DFT results

| crystal | space group | system | theory | lattice thermal conductivity (a) [W/(m K)] | lattice thermal conductivity (b) [W/(m K)] | lattice thermal conductivity (c) [W/(m K)] |
|---|---|---|---|---|---|---|
| lithium gadolinium tetraphosphate | #15 | at a temperature of 300 K | r²SCAN | 3.1 | 2.8 | 2.7 |